Task: estimate the DFT-r2SCAN result for CaLu3BiSi3O13 in P-3.
Answer: density 6.98 g/cm³, energy above competing phases 16 meV/atom and cohesive energy 6.47 eV/atom

Q: What does DFT-r2SCAN give for Cs2Rb2NaSnWO3F9 in R3m?
A: The density is 4.88 g/cm³, the energy above competing phases is 9 meV/atom and the cohesive energy is 4.52 eV/atom.

Q: What does DFT-r2SCAN give for LiMgN in Pnma?
A: The density is 2.43 g/cm³, the energy above competing phases is -63 meV/atom and the cohesive energy is 3.47 eV/atom.
Experimentally, LiMgN (antifluorite type) has a density of 2.41 g/cm³.

Task: estimate the DFT-r2SCAN result for silicon triboride (SiB3) in Imma.
Answer: density 2.47 g/cm³, energy above competing phases -44 meV/atom and cohesive energy 5.83 eV/atom
In the lab, SiB3 (Imma) shows a density of 2.47 g/cm³ (orthorhombic, 298 K).

Q: What does DFT-r2SCAN give for Lu4Al2C5 in P-1?
A: The density is 8.57 g/cm³, the energy above competing phases is 25 meV/atom, the cohesive energy is 6.18 eV/atom and the states at Fermi level is 0.10 per eV per atom.

Q: What does r2SCAN+rVV10 give for germanium (Ge) in P2/m?
A: The density is 5.30 g/cm³, the energy above competing phases is 41 meV/atom, the cohesive energy is 4.02 eV/atom and the states at Fermi level is 0.04 per eV per atom.
In experiments on Ge (diamond structure, Fd-3m), the cohesive energy is 3.85 eV per atom (single crystal). In experiments on Ge (fcc, Fd-3m), the density is 5.32 g/cm³ (293 K).

Q: What does DFT-r2SCAN give for BaPdO3 in P6_3/mmc?
A: The density is 6.89 g/cm³, the energy above competing phases is 84 meV/atom and the cohesive energy is 4.51 eV/atom.

Task: estimate the r2SCAN+U result for Ni8Cr2O11 in P-3.
Answer: density 6.35 g/cm³ and energy above competing phases 21 meV/atom